First-principles data

Crystal & Space group & Method & Result \\
\hline
C4H10I3NOPb & P212121, orthorhombic & r2SCAN+rVV10 & pressure derivative of the band gap -77.2 meV/GPa; calculated bandgap volume deformation potential α$_V$ 0.95 eV; calculated logarithmic volume derivative of the minimum direct bandgap 0.14 eV; bulk modulus 12.3 GPa \\
Na$_2$Sn$_2$S$_3$ & Cm & r2SCAN+rVV10 & elastic shear modulus 16.0 GPa; Young's modulus of elasticity 39.7 GPa; Poisson ratio (ν) 0.24; crystal density 3.56 g/cm^3; bulk modulus 24.8 GPa; elastic anisotropy (universal index) 0.56 \\
La$_4$BiSb$_2$As & P2/m & HSE06 & calculated fundamental gap including spin–orbit effects 0.00 eV \\
CsTl$_4$Br$_5$ & Immm & r2SCAN+rVV10 & zz component of the Cs electric-field-gradient tensor in its principal axis system 5.67 ×10²¹ V/m²; EFG asymmetry (Cs) 0.92; magnitude of e²qQ/h at the Cs site 0.470 MHz; highest zero-field quadrupole resonance frequency of the Cs nuclei 0.091 MHz \\
Sc$_4$Pt$_5$In & P4/mmm & r2SCAN & V/N 17.7 Å^3/atom \\
HfTiSn & P-62m & r2SCAN & C11 201 GPa; C12 83.9 GPa; C13 101 GPa; C33 144 GPa; C44 79.0 GPa \\
SrTe3 & P4/mmm & r2SCAN+rVV10 & resistivity × MFP, worst axis 14.1 ×10⁻¹⁶ Ω m² \\
La3Ir2Pt2Si4 & Immm & r2SCAN & lightness (L*) 70; a* value 5; CIE b* 3; CIELAB chroma 6 \\
CsAc(SO$_4$)$_2$ & P2$_1$/m & r2SCAN & density of states effective mass for electrons 0.50 m_0; electron effective density of states (Nc) at 300 K 8.9e+18 cm^-3; energy separation to the next conduction band 0.61 eV; m$_h$ 7.1 m_0; density of states effective mass of holes 8.8 m_0; valence band effective density of states N$_v$ at 300 K 6.6e+20 cm^-3 \\
CaPd$_4$GaSn$_2$ & R-3m & r2SCAN & real part of the dielectric function at 633 nm -6.1; imaginary permittivity ε″ at 633 nm 12 \\
ordered La$_3$Sn$_{0.5}$Ge$_{0.5}$ & P4/mmm & r2SCAN & σ$_{abs}$/V for a small spherical nanoparticle in water at λ = 400–700 nm 17 μm²/μm³; σ$_{abs}$/V for a small spherical nanoparticle in water at λ = 700–1350 nm 4.7 μm²/μm³ \\
Sc$_6$SiAs$_2$S$_3$ & C2/m & r2SCAN & C44 85.4 GPa; C55 56.6 GPa; C66 55.4 GPa; C15 13.6 GPa; C25 -7.0 GPa; C35 -6.2 GPa \\
Fe$_2$RhAl$_3$ & P4/mmm & r2SCAN & Fe 3d PDOS per atom integrated over occupied states 6.9; E$_F$-referenced center of mass of the occupied Fe 3d partial DOS -2.40 eV; Rh 4d PDOS per atom integrated over occupied states 8.5; E$_F$-referenced center of mass of the occupied Rh 4d partial DOS -3.29 eV; Al 3p PDOS per atom integrated over occupied states 2.3; E$_F$-referenced center of mass of the occupied Al 3p partial DOS -4.20 eV \\
CsP$_4$N$_7$ & Pnma & r2SCAN & conduction-band effective mass 0.92 m_0 \\
V$_2$MnFe & Fm-3m & r2SCAN & saturation magnetic polarisation J$_s$ 0.22 T; spin polarisation P(E$_F$) 54 % \\
Y$_2$Pd$_4$CuP$_3$ & P-4m2 & r2SCAN & resistivity × MFP, worst axis 39.4 ×10⁻¹⁶ Ω m² \\
BaSn$_3$Ge & Cm & r2SCAN & resistivity × MFP, worst axis 42.6 ×10⁻¹⁶ Ω m² \\
ordered Ta$_{0.5}$Nb$_{0.5}$GeAs & P4mm & r2SCAN & mean net atomic charge of Ta from Bader analysis 1.34 e; mean net atomic charge of Nb from Bader analysis 1.23 e; mean net atomic charge of Ge from Bader analysis -0.44 e; mean net atomic charge of As from Bader analysis -0.84 e \\
KVMo$_2$O$_8$ & C2/c & r2SCAN+U & average vanadium spin moment with its induced spin polarisation included 2 Bohr magnetons \\
BaAg2Al3 & C2/m & r2SCAN & reflectance (λ = 450 nm) 63 %; reflectance (λ = 550 nm) 61 %; reflectance (λ = 633 nm) 64 %; reflectance (λ = 650 nm) 66 % \\
CaRh2P2 & I4/mmm & r2SCAN & elastic shear modulus 78.3 GPa; Young's modulus of elasticity 199 GPa; Poisson ratio (ν) 0.27; crystal density 6.57 g/cm^3; bulk modulus 146 GPa; elastic anisotropy (universal index) 0.09 \\
V$_6$PtAl$_5$ & Immm & r2SCAN & mean net atomic charge of V from Bader analysis 0.37 e; mean net atomic charge of Pt from Bader analysis -3.00 e; mean net atomic charge of Al from Bader analysis 0.16 e \\
Sc$_2$Au$_8$Zn & Immm & r2SCAN & mean Sc Bader volume 10.2 Å3; mean Au Bader volume 20.8 Å3; mean Zn Bader volume 11.1 Å3 \\
CsPmSnS3 & P21/m & r2SCAN+rVV10 & minimum Sn–S interatomic distance 2.51 angstrom; minimum Pm–S interatomic distance 2.76 angstrom; minimum Cs–S interatomic distance 3.49 angstrom \\